Simulation summary

We ran r²SCAN on InCu2Ag2 (No. 166) and found that its mean atomic volume is 16 Å³/atom.
We ran GGA-PBEsol on Al3Cu2CoZrSc2 (No. 38) (remark: without LO-TO splitting) and found that its top zone-centre optical mode is 361 cm^-1.
We ran r²SCAN on WNb2S4Se2 (No. 8) (remark: doubtful: it includes the strain energy of another functional's geometry) and found that its E_f is -1.0 eV per atom.
When a (001) film of TbScGe (about 8 Å thick, with Lu for the outermost Tb) is calculated with HSE, the D(E) averaged from about 0.2 eV below to about 0.2 eV above EF is 1.044 states/eV per atom.
We ran PBEsol+DMFT on substitutional Li on the Cu site in CuCo4Ta (No. 216) (substituted fraction x = 1/4) and found that its maximum PM-phase persistent d-shell moment is 0.425 Bohr magnetons and its max. instantaneous d moment is 1.496 Bohr magnetons.
We ran GAM on a (10-10)-oriented surface of InCsBr3 (No. 148) (7.0 Å thin film) and found that its electron affinity (EA) is 3.5 eV.
We ran r²SCAN on the (010) surface of Sr2SnO2S2 (C2/m) (5.7 Å film) and found that its electron affinity (EA) is 2.1 eV.
When Al4N3P (No. 6) is calculated with HSE, the calculated widest gap in the density of states around EF is 1.428 eV and the calculated HOMO-LUMO gap is 1.428 eV.